Computed values

an O vacancy with added NH near the interface of orthorhombic Hf0.5Zr0.5O2(100) on amorphous Al2O3 (0.0 Å into the amorphous Al2O3 from interface 1) was studied in HSE (remark: one site in one model; the passivant doesn't stay bonded at the defect; this method missed its lab check), where its one third of the trace of the 14N hyperfine tensor A, atom with the most spin, charge state +1 equals 23.8 MHz.
the protolysis reaction SnCl4(g) + CH3CH(CH3)OH(g) → Sn(CH3CH(CH3)O)Cl3(g) + HCl(g) was studied in ωB97X-D3(BJ), where its entropy of the singlet transition state relative to the separated reactants at 298 K and 1 bar equals -170.1 J/(mol K) and its vibrational zero-point component of Δ‡H on the singlet PES referenced to the separated reactants equals -9.1 kJ mol⁻¹.
the elementary step HCOOH* → HCOO* + H* on EtCp-covered Ir(111) (1.2 EtCp nm⁻²) (supercell area of 1.61 nm²) was studied in harmonic transition-state theory on optB88-vdW//rev-vdW-DF2 (remark: the same calculation in rev-vdW-DF2 missed its lab check on clean surfaces' barriers; any barrier to entering the layer is left out), where its log10 of the unblocked reaction probability per gas-surface encounter at 300 °C (no blocking by the layer) equals 0.0.
Within r²SCAN, a substitutional C dopant paired with a substitutional As dopant in diamond-cubic Ge (Fd-3m) (μ_tot(q = +1) = 0 μB, μ_tot(q = 0) = 1 μB) (remark: a lower electronic state was found; the pair isn't bound at some charges; from an extrapolated curve; such values missed their lab check) is found to have a relaxation energy in charge state 0, from the equilibrium geometry of charge state +1 of 0.33 eV and a mean number of phonons emitted (Huang–Rhys factor) on relaxing in charge state 0 from the charge +1 geometry of 26.
the surface reaction CH3NH2_ads → CH2NH2_ads + H_ads on single-crystal Pt(111) was studied in harmonic transition-state theory on RPBE//rev-vdW-DF2, where its log10(k_f/s⁻¹) at 200 °C equals 0.1, its log10(k_f/s⁻¹) at 300 °C equals 2.2, its log10(k_f/s⁻¹) at 400 °C equals 3.7, its log10 of the reverse rate constant in s⁻¹ at 300 °C, per site at unit coverages equals 3.3 and its reactive sticking coefficient at 300 °C (log10) equals -9.6.
Within HSE, substitutional Ti on the Hf site in ferroelectric orthorhombic HfO2 (charge +2, spin 1, about C1 symmetry, nucleus: O with 1 Ti at 2.07 Å, 2 Hf at 2.14 to 2.31 Å and 1 O at 2.24 Å, 2.62 Å from the atom with the most spin) (remark: a lower, rearranged state exists; the electron may be partly the host's own) is found to have an a_iso(¹⁷O) of -33.4 MHz, a ¹⁷O anisotropic HFCC A_aniso (A∥ = A_iso + 2A_aniso) of -38.7 MHz, a C_Q(¹⁷O) of -6.81 MHz, an asymmetry parameter of the electric-field-gradient (EFG) tensor of 0.14, a local spin population from Voronoi analysis of 0.527 electrons and an integrated s spin density inside the atomic PAW sphere of 0.012 electrons.
Within TASK, V_Ga near the interface of SiO2 on the polar faces of Al0.25Ga0.75N (1.2 Å into the Al0.25Ga0.75N from interface 2 (N-face (000-1) Al0.25Ga0.75N against SiO2), site bonded to 4 N) (remark: one site in one model; a metastable level in HSE06; the defect moves or rebonds away from this site; includes a wider rearrangement of the stack; not converged with the cell's size; the same calculation in HSE06 missed its lab check) is found to have a trap energy E_T − E_V for the +2/-1 transition, with respect to the Al0.25Ga0.75N valence band of 1.47 eV and a trap energy E_T − E_V for the 0/-1 transition, with respect to the Al0.25Ga0.75N valence band of 1.32 eV.
Within r²SCAN, Sc at the Σ17 (530)[001] symmetric tilt grain boundary in bcc Mo (substituting for Mo 0.5 Å from the boundary plane, one solute atom per 0.87 nm²) (remark: this method missed its lab check) is found to have an E_seg relative to a substitutional site in bulk Mo (negative if bound) of 0.29 eV.
Within LAK on r2SCAN geometries, an O atom (bonded to 2 In, 1 Ga and 1 Zn; 3.52 Å from the defect) at interstitial H (charge -1; as H on metal; nearest metals Ga at 1.6 Å, Ga at 1.9 Å, Zn at 3.1 Å, In at 3.1 Å and Ga at 3.4 Å) in amorphous indium gallium zinc oxide with an atomic ratio of In:Ga:Zn = 2:1:2 (remark: such values missed their lab check; a learned potential made the glass; usually not the lowest form at this charge; includes a lasting rearrangement of the glass) is found to have a ¹⁷O NMR quadrupolar coupling parameter C_Q of 2.35 MHz.
Within RPBE on r2SCAN geometries, Ni diffusion via vacancies in RhAl (Pm-3m) (Rh-site substitutional–vacancy pair, vacancy also on the Rh site) (remark: not checked against measurements) is found to have a solute–vacancy binding energy (positive = attractive) of 0.11 eV.
The etch step (*Si)SiI3 + HI(g) → *SiH + SiI4(g) (HI breaking the last Si-Si back bond; once the site has reacted with 2 HI) on Si(111), with one H on each top Si atom (1.15 nm² cell) was studied in RPBE//r2SCAN+rVV10 (remark: r2SCAN+rVV10 missed its lab check on barriers; a lower path may exist; other bonds change too), where its reaction barrier measured from the adsorbed initial state equals 1.83 eV, its barrier height relative to the separated reactants equals 1.88 eV and its effective barrier (largest energy rise from an earlier to a later state along the pathway, including desorption) equals 1.88 eV.
The reaction S(g) → S(surface) on clean TiN(100) surface after uptake of 1.4 S atoms/nm² (0.71 nm² supercell) was studied in r2SCAN+rVV10 (remark: not checked against measurements; a rebuilt layer, which a real surface needn't reach), where its mean energy change of the reaction on going from zero to this coverage equals -4.20 eV.
Ge–H bond scission by NH2O⁻(aq) in the SiGe model cluster GeH2(SiH3)–H (3 additional explicit water molecules, 1 M etchant, associative mechanism) was studied in DLPNO-CCSD(T)/CBS//B3LYP-D4 plus ωB97M-V/SMD solvation (remark: this method missed its lab check; the change with temperature is unreliable; ωB97M-V's barriers for Ge and SiGe are far above those from measured etch rates), where its log10 of the pseudo-first-order Eyring rate constant per bond in s⁻¹ at 80 °C and 1 mol/L etchant equals -8.8.
Al(CH3)Cl on Al-terminated Ni2Al3(10-11) was studied in RPBE//rev-vdW-DF2 (remark: the same calculation in rev-vdW-DF2 missed its lab check), where its formation energy relative to Al(s), CH4(g), HCl(g) and H2(g) equals -1.14 eV.
vacancy-compensated, anion-doped Pca2₁ ZrO2 with N on 3.12% of anion sites and 1.56% of O sites empty ((111) thin film, ε_biaxial = 0%, Zr32O61N2 supercell, coherent switching via Pbcm with oxygen passing through the cation layers) was studied in DFT-LDA (remark: not checked against measurements), where its polarization reversal barrier equals 149.9 meV per formula unit, its reaction energy of polarization switching, E_final − E_initial, without dopant rearrangement equals 17.5 meV per formula unit and its half the switched polarization along c equals 66.5 μC/cm².
Within PBEsol on r2SCAN geometries, Be substituted at the Nb position in non-crystalline NbN (average over sites) (remark: not checked against measurements; a learned potential made the glass) is found to have an E_f of the substitutional defect relative to bulk Be and bulk Nb of 1.48 eV.
The band of the O-H stretch of OH bonded to Ga and In (one mode per cell) at the reacting site before the step O-SiH2(NEt2)* + H2O → O-SiH2(OH)* + HNEt2 (earlier: SiH2(NEt2)2 binds at O-H and loses NEt2 as HNEt2) on amorphous InGaZnO4 with 6.9 OH per nm² (1.2 nm² cell) was studied in GGA-PBEsol (remark: not checked against measurements; one small patch, and a learned potential made the glass), where its I_IR per cell (E ⊥ surface) equals 13 km/mol.
Within r²SCAN, Sc-doped monoclinic HfO2 (P21/c) with Sc on 6.25% of cation sites and charge-compensating vacancies on 1.56% of O sites (in-plane lattice fixed to the polar phase's (111) plane at +3% biaxial strain, most stable orientation of this phase, one Hf30Sc2O63 special quasirandom structure) (remark: not checked against measurements) is found to have an energy referenced to the polar Pca21 film of -53.3 meV per formula unit.
A missing La atom paired with substitutional F on the O site in hexagonal La2O3 (P-3m1) (charge -3, spin 1/2, on the O site with 4 La at a mean 2.39 Å, about Cs symmetry, nucleus: F with 3 La at 2.48 to 2.49 Å, part of the defect, 2.48 Å from the atom with the most spin) was studied in r2SCAN on HSE06 geometries, where its local spin population from Voronoi analysis equals 0.059 electrons.
An O atom (bonded to 2 In and 2 Zn; 3.84 Å from the defect) at an O vacancy (charge +2; the missing O was bonded to 2 In and 2 Zn; nearest metals Zn at 2.1 Å, In at 2.2 Å, In at 2.3 Å, Zn at 2.4 Å and Zn at 3.2 Å) in amorphous indium gallium zinc oxide with an atomic ratio of In:Ga:Zn = 5:1:6 was studied in r²SCAN (remark: such values missed their lab check; a learned potential made the glass), where its ¹⁷O NMR quadrupolar coupling parameter C_Q equals 2.82 MHz and its EFG tensor asymmetry equals 0.64.
The reaction B2H6 → H* + B2H5* (dissociative adsorption) on clean (111) surface of Al (1.10 nm² supercell) was studied in transition-state theory on RPBE//r2SCAN+rVV10 (remark: r2SCAN+rVV10 missed its lab check on barriers), where its log10 of the rate in s⁻¹ per unoccupied site for gas-phase reactant at 1 Torr crossing the barrier at 100 °C equals -14.2, its log10 of the rate in s⁻¹ per unoccupied site for gas-phase reactant at 1 Torr crossing the barrier at 200 °C equals -10.6, its log10 of the rate in s⁻¹ per unoccupied site for gas-phase reactant at 1 Torr crossing the barrier at 300 °C equals -8.3 and its log10 of the rate in s⁻¹ per unoccupied site for gas-phase reactant at 1 Torr crossing the barrier at 400 °C equals -6.5.
wurtzite AlN with Li on 8.33% of the cation sites and Ta on 8.33% of the cation sites (stress-free, one quasi-random Al40Li4Ta4N48 cell, lowest unconstrained path found for polarization reversal in 48 formula units) was studied in HSE06 on r2SCAN+rVV10 geometries, where its calculated band gap (at the transition state) equals 2.1 eV.
Within rev-vdW-DF2, the H-transfer step N2H4(ad) + hfac(ad) → NH2NH(ad) + hfacH(ad) on the (100) facet of Rh (Hhfac: hexafluoroacetylacetone (enol), hfac: hexafluoroacetylacetonate) (remark: this method missed its lab check; a lower minimum lies just before the saddle) is found to have a ΔE‡ from the separately adsorbed reactants of 0.11 eV.
Within LAK on r2SCAN geometries, an O atom (bonded to 1 In, 1 Ga and 1 Zn; 3.68 Å from the defect) at interstitial H (charge -1; as a hydroxyl; nearest metals Ga at 2.6 Å, Ga at 2.6 Å, Ga at 2.8 Å, Ga at 3.4 Å and Zn at 3.4 Å) in amorphous In-Ga-Zn oxide (In:Ga:Zn = 2:3:1) (remark: such values missed their lab check; a learned potential made the glass; it may ionize in a larger cell; metals trap two of the electrons, and in HSE06 such forms are almost never as stable as charge +1) is found to have a ¹⁷O NMR quadrupolar coupling parameter C_Q of 4.11 MHz.